Al2CoTa6 (P-62m) by r2SCAN meta-GGA -> reflectance at 450 nm 52 %, reflectance at 550 nm 54 %, reflectance at 633 nm 54 %, reflectance at 650 nm 54 %
Bi3S4 (R-3m) by r2SCAN+rVV10 -> reflectance at 450 nm 50 %, reflectance at 550 nm 40 %, reflectance at 633 nm 33 %, reflectance at 650 nm 31 %
InPd4Sc (C2/m) by r2SCAN meta-GGA -> reflectance at 450 nm 47 %, reflectance at 550 nm 55 %, reflectance at 633 nm 58 %, reflectance at 650 nm 59 %
TaNb4V (P-3m1) by r2SCAN meta-GGA -> reflectance at 450 nm 54 %, reflectance at 550 nm 57 %, reflectance at 633 nm 59 %, reflectance at 650 nm 61 %